First-principles data

At the RPBE level, P substituting for Ni at the Σ3 (112)[1-10] symmetric tilt grain boundary in CsCl-type NiAl (solute coverage 1.24 atoms/nm²) (remark: not checked against measurements) shows an E_seg at the most stable site vs. the same site type in bulk NiAl (negative if bound) of -0.69 eV.